DFT results

Calculations on a bilayer of α-In2Se3 (fourfold side down) in AbBcA CbBaC stacking (stacking listed bottom to top, anions in uppercase) with r2SCAN+rVV10 (remark: not checked against measurements; rough, as the gap is nearly or fully closed; a layer's own planes slip at some shifts, so it may keep its form only by symmetry) yield an energy relative to AbBcA BaAcB stacking of 0.14 meV per unit cell, a dipole potential step (upper vacuum relative to lower vacuum) of -2502.9 mV and a net electron gain of the top layer from the bottom layer of -4.23 ×10¹² cm⁻².
With r2SCAN+rVV10, we obtain for a bilayer of α-In2Se3-type In2S3 (fourfold side down) with its upper layer shifted 5/6 of the cell's long diagonal from AbBcA AcCbA stacking (sites lettered from the bottom, anions in capitals, AbBcA BaAcB is at 1/3) (remark: not checked against measurements; rough, as the gap is nearly or fully closed; a layer's own planes slip at some shifts, so it may keep its form only by symmetry) an energy relative to AbBcA BaAcB stacking of 54.03 meV per unit cell, a distance from the top atomic plane of the lower layer to the bottom atomic plane of the upper layer of 3.332 angstrom and a dipole potential step (upper vacuum relative to lower vacuum) of -3143.6 mV.
With LDA, we obtain for a bilayer of α-In2Se3-type Ga2Se3 (fourfold side down) midway between AbBcA BaAcB and AbBcA CbBaC stacking (sites lettered from the bottom, anions in capitals) (remark: not checked against measurements; rough, as the gap is nearly or fully closed) an energy relative to AbBcA BaAcB stacking of 17.33 meV per unit cell, a distance from the top atomic plane of the lower layer to the bottom atomic plane of the upper layer of 3.182 angstrom and a dipole potential step (upper vacuum relative to lower vacuum) of -2142.4 mV.
With LDA, we obtain for a bilayer of α-In2Se3-type Ga2S3 (fourfold side down) in AbBcA AcCbA stacking (stacking listed bottom to top, anions in uppercase) (remark: not checked against measurements) an energy relative to AbBcA BaAcB stacking of 58.80 meV per unit cell, a distance from the top atomic plane of the lower layer to the bottom atomic plane of the upper layer of 3.726 angstrom and a dipole potential step (upper vacuum relative to lower vacuum) of -2982.0 mV.